Simulation summary

FeTa5 (#123), ε_biax = +1.2% in the (100) plane by GGA-PBEsol => N(E) within ~0.2 eV of EF 0.833 states/eV per atom, DOS spin polarization near EF 6.08 %, largest on-site spin moment 0.837 μB, elastic strain energy 4.184 meV/atom, average in-plane stress (σxx + σyy)/2 (tensile > 0) 3.224 GPa
N3TiW2 (#186) by TM => N(E) within ~0.4 eV of EF 0.527 states/eV per atom
Ag3O4Sb (#218), ε_[110] = -1%, uniaxial by BEEF-vdW => N(E) within ~0.4 eV of EF 0.411 states/eV per atom, elastic strain energy 0.163 meV/atom, uniaxial stress (+ tensile, − compressive) -0.277 GPa
GeLaRh (#109) by PBEsol+DMFT => maximum dynamically screened moment of a d shell in the paramagnetic state 0.051 μB, maximum equal-time d-shell moment 1.183 μB, quasiparticle mass enhancement 1.056
BrCdCl5KSb (#1) by GGA-PBEsol => static εr 11.0
Ga4NP3 (#8) by HSE => computed bandgap 0.31 eV
As2BrIZn4 (#82), ε_biax = -1.6% in the (100) plane by DFT-LDA => computed bandgap 1.12 eV
HfZrO4 (Cmmm) by r²SCAN => bulk modulus B0 224 GPa
Sn2Ge2SSe3 (Pm), +3% biaxial strain in the (001) plane by rVV10 => frequency of the lowest Γ-point optical mode (negative values denote imaginary frequencies) 28.53 1/cm
cubic Cs2NaAlF6 (Fm-3m), +2% biaxial strain in the (001) plane, other dimensions held by HSE => computed bandgap 8.72 eV
AgHfIrSn (#119) by PET-OMAD-S (machine-learned potential) (remark: doubtful: it relaxed to a cell whose proportions differ from the given one's by over 8%) => C44 66.26 GPa, Hill-averaged Poisson ratio 0.430, isotropic aggregate VP 3.731 km s⁻¹, vt (polycrystal) 1.303 km s⁻¹, Debye temperature ΘD from the average sound velocity 169.5 K
silver aluminium selenide (AgAlSe2) (#156), ε_[1-100] = +1.5%, uniaxial by HSE => computed Eg (direct) 1.992 eV, elastic strain energy 0.858 meV/atom, uniaxial stress (+ tensile, − compressive) 1.065 GPa [measured: unstrained AgAlSe2 (chalcopyrite, I-42d): band gap = 2.55 eV]
silver tetrachlorogallate (AgGaCl4) (#82) by MACE-MPA-0 (machine-learned potential) => G_Hill 1.92 GPa, Young's modulus (Voigt–Reuss–Hill average) 5.15 GPa, C11 7.80 GPa, C12 2.69 GPa, C13 5.58 GPa, C33 7.68 GPa
Ca3Cl3S2SeTl3 (#8) by r²SCAN+rVV10 => unit-cell parameter a 7.060 Å, unit cell dimension b 12.22 Å, c-axis lattice parameter 8.150 Å, volumetric mass density 4.847 g cm⁻³, mean distance to the closest neighbouring atom 2.843 Å, lattice angle β of the conventional cell 106.8 °
Ir2PtSi4 (#166), at p = 3 GPa by r²SCAN => N(E) within ~0.2 eV of EF 0.302 states/eV per atom
H4OY2 (#166) by r²SCAN => frequency of the lowest Γ-point optical mode (negative values denote imaginary frequencies) 116.0 1/cm, relative permittivity εr (electronic contribution, averaged over directions) 6.332, n_avg (long-wavelength limit, mean over directions) 2.516
TiPdCuGa (F-43m) by r²SCAN => cell volume per atom 14.2 Å³/atom
Hg3Mg2Se3Te2 (#160), ε_biax = +3% in the (0001) plane by N12 => elastic strain energy 11.96 meV/atom, average in-plane stress (σxx + σyy)/2 (tensile > 0) 2.086 GPa
CaGe2P2 (#12) by HSE => computed bandgap 0.00 eV
Ag2GaInSe2Te2 (#5), ε_biax = +3% in the (001) plane by HSE => computed Eg (direct) 0.948 eV, elastic strain energy 12.05 meV/atom, average in-plane stress (σxx + σyy)/2 (tensile > 0) 2.131 GPa
Cu2RbS4V (#40) by r²SCAN => formation enthalpy -1.01 eV/atom
AuMg2Rh (#123) by GGA-PBEsol => N(E) within ~0.2 eV of EF 0.272 states/eV per atom, G_Hill 46.32 GPa, Young's modulus (Voigt–Reuss–Hill average) 122.4 GPa, C11 179.7 GPa, C12 60.93 GPa, C13 104.4 GPa
In4O8Sn (#12) by MACE-MPA-0 (machine-learned potential) (remark: without LO-TO splitting) => top zone-centre optical mode 643 1/cm
CaNi4O8 (#166), ε_[0001] = -1.5%, uniaxial by GGA-PBEsol => cell volume per atom 11.6 Å³/atom